Nb$_5$Mo (Cmmm, orthorhombic), ε_[010] = -1.2%, uniaxial
functional: MACE-MPA-0 (machine-learned potential)
ΔE vs. the undeformed cell: 0.158 meV atom⁻¹
uniaxial stress (tension positive): -0.297 GPa

rock-salt ZnO (Fm$\bar{3}$m, cubic), ε_[001] = +0.75%, uniaxial
functional: DFT-LDA
ΔE vs. the undeformed cell: 0.226 meV atom⁻¹
uniaxial stress (tension positive): 1.126 GPa

wurtzite AlP (P6$_3$mc, hexagonal), -1% (0001) biaxial strain
functional: GGA-PBEsol
ΔE vs. the undeformed cell: 2.461 meV atom⁻¹
average in-plane stress (tensile positive): -1.941 GPa

InAl2GaBAs5 (Cm), +3% biaxial strain in the (001) plane
functional: r²SCAN
ΔE vs. the undeformed cell: 15.77 meV atom⁻¹
average in-plane stress (tensile positive): 3.724 GPa

ordered Ge$_{0.5}$Si$_{0.5}$C (P$\bar{4}$m2, tetragonal), +1% (001) biaxial strain
functional: GGA-PBEsol
ΔE vs. the undeformed cell: 2.547 meV atom⁻¹
average in-plane stress (tensile positive): 3.818 GPa

YAlN$_2$ (P3m1, trigonal), -1.5% (10$\bar{1}$0) biaxial strain
functional: SCAN
ΔE vs. the undeformed cell: 4.524 meV atom⁻¹
average in-plane stress (tensile positive): -3.355 GPa

MoN$_2$ (P6$_3$/mmc, hexagonal), ε_[1$\bar{1}$00] = +0.8%, uniaxial
functional: PET-OMat-S (machine-learned potential)
ΔE vs. the undeformed cell: 0.793 meV atom⁻¹
uniaxial stress (tension positive): 3.614 GPa

scheelite-type BaWO$_4$, [110], [001] shear strain component = +1.2%
functional: r2SCAN+rVV10
ΔE vs. the undeformed cell: 0.221 meV atom⁻¹
τ: 0.357 GPa

tungstenite (WS$_2$) (P6$_3$/mmc, hexagonal), -0.75% (0001) biaxial strain
functional: MACE-MPA-0+D3(BJ) (machine-learned potential)
ΔE vs. the undeformed cell: 2.062 meV atom⁻¹
average in-plane stress (tensile positive): -2.506 GPa

AlN (R3m, rhombohedral), +1.6% strain along [0001], no Poisson relaxation
functional: MEAM (force field)
ΔE vs. the undeformed cell: 2.999 meV atom⁻¹
uniaxial stress (tension positive): 5.698 GPa

SrPt2Hg3 (P6/mmm), +1.12% shear strain between [0001] and [11-20]
functional: MACE-MPA-0 (machine-learned potential)
ΔE vs. the undeformed cell: 0.274 meV atom⁻¹
τ: 0.334 GPa

Li$_3$TaO$_4$ (C2/m, monoclinic), -2% (001) biaxial strain
functional: GGA-PBEsol
ΔE vs. the undeformed cell: 5.467 meV atom⁻¹
average in-plane stress (tensile positive): -4.928 GPa

MgHfN$_2$ (R$\bar{3}$m, rhombohedral), -1.5% strain along [0001], no Poisson relaxation
functional: GGA-PBEsol
ΔE vs. the undeformed cell: 3.125 meV atom⁻¹
uniaxial stress (tension positive): -5.592 GPa

argutite (GeO$_2$), [001], [110] shear strain component = +2.25%
functional: MS1
ΔE vs. the undeformed cell: 1.484 meV atom⁻¹
τ: 2.377 GPa

tiemannite (HgSe), -1% (111) biaxial strain
functional: Stillinger-Weber (force field)
ΔE vs. the undeformed cell: 1.532 meV atom⁻¹
average in-plane stress (tensile positive): -0.879 GPa

Al$_2$B$_5$N$_6$P (R3m, rhombohedral), +1.5% (0001) biaxial strain
functional: r²SCAN
ΔE vs. the undeformed cell: 6.422 meV atom⁻¹
average in-plane stress (tensile positive): 8.428 GPa

ordered Ge$_{0.6}$Si$_{0.4}$ (R$\bar{3}$m, rhombohedral), +4.5% (0001) biaxial strain
functional: GGA-PBEsol
ΔE vs. the undeformed cell: 46.00 meV atom⁻¹
average in-plane stress (tensile positive): 6.871 GPa

Sn5GeSi3C3 (Cm), +1% biaxial strain in the (010) plane
functional: CHGNet 0.3.0 (machine-learned potential)
ΔE vs. the undeformed cell: 1.176 meV atom⁻¹
average in-plane stress (tensile positive): 0.925 GPa

Li$_2$HgSnSeTe$_3$ (Cm, monoclinic), +2.4% strain along [010], no Poisson relaxation
functional: PET-OMat-S (machine-learned potential)
ΔE vs. the undeformed cell: 2.745 meV atom⁻¹
uniaxial stress (tension positive): 1.108 GPa

Rb$_2$TlInO$_4$ (P2/m, monoclinic), -1% (010) biaxial strain
functional: GGA-PBEsol
ΔE vs. the undeformed cell: 1.528 meV atom⁻¹
average in-plane stress (tensile positive): -1.552 GPa

BaAlGaB$_2$O$_7$ (R3, rhombohedral), ε_[11$\bar{2}$0] = -1.2%, uniaxial
functional: PET-OMat-S (machine-learned potential)
ΔE vs. the undeformed cell: 0.696 meV atom⁻¹
uniaxial stress (tension positive): -1.305 GPa

BaNbP$_2$O$_8$ (C2/m, monoclinic), ε_[100] = +0.75%, uniaxial
functional: r²SCAN
ΔE vs. the undeformed cell: 0.126 meV atom⁻¹
uniaxial stress (tension positive): 0.416 GPa

InGa$_7$Se$_6$S$_2$ (P3m1, trigonal), ε_[11$\bar{2}$0] = +2%, uniaxial
functional: MACE-MPA-0+D3(BJ) (machine-learned potential)
ΔE vs. the undeformed cell: 2.138 meV atom⁻¹
uniaxial stress (tension positive): 1.375 GPa

Ba3SrTa2O9 (P-3m1), +1% biaxial strain in the (0001) plane
functional: GGA-PBEsol
ΔE vs. the undeformed cell: 1.696 meV atom⁻¹
average in-plane stress (tensile positive): 1.742 GPa

Ta$_2$Pb (I4/mmm, tetragonal), (110) in-plane biaxial strain of -3.6%, no out-of-plane cell relaxation
functional: MACE-MPA-0 (machine-learned potential)
ΔE vs. the undeformed cell: 83.93 meV atom⁻¹
average in-plane stress (tensile positive): -21.73 GPa

ordered Sc$_{0.5}$Ga$_{0.5}$N (Cm, monoclinic), ε_[010] = -2%, uniaxial
functional: PET-OMAD-S (machine-learned potential)
ΔE vs. the undeformed cell: 2.955 meV atom⁻¹
uniaxial stress (tension positive): -3.883 GPa

PdSbAs (Pmn21), +1.6% biaxial strain in the (001) plane, other dimensions held
functional: SevenNet-0 (machine-learned potential)
remark: doubtful: it relaxed to a cell whose proportions differ from the given one's by over 8%
ΔE vs. the undeformed cell: 5.231 meV atom⁻¹
average in-plane stress (tensile positive): 2.344 GPa

wurtzite BN, ε_[1$\bar{1}$00] = -1.2%, uniaxial
functional: r²SCAN
ΔE vs. the undeformed cell: 2.733 meV atom⁻¹
uniaxial stress (tension positive): -11.79 GPa

BaSr$_3$Mg$_2$As$_4$ (Cm, monoclinic), +1.5% strain along [001], no Poisson relaxation
functional: GGA-PBEsol
ΔE vs. the undeformed cell: 1.247 meV atom⁻¹
uniaxial stress (tension positive): 0.911 GPa

orthorhombic WSnO$_4$, +0.75% (100) biaxial strain
functional: PET-OMAD-S (machine-learned potential)
ΔE vs. the undeformed cell: 0.746 meV atom⁻¹
average in-plane stress (tensile positive): 1.209 GPa

TaRhSn (F-43m), +1.5% biaxial strain in the (001) plane
functional: PET-MAD-S 1.6 (machine-learned potential)
ΔE vs. the undeformed cell: 7.172 meV atom⁻¹
average in-plane stress (tensile positive): 3.940 GPa

GaSb-I, [110], [001] shear strain component = +2.25%
functional: PET-OMat-S (machine-learned potential)
ΔE vs. the undeformed cell: 1.838 meV atom⁻¹
τ: 0.858 GPa